Calculated properties

- BN (space group P-6m2), sheet, 3 layers: PW91 effective mass of electrons 0.53 m_e
- ordered Ba$_{0.25}$Sr$_{0.75}$S (space group Pm-3m): DFT-PBE effective mass of electrons 0.43 m_e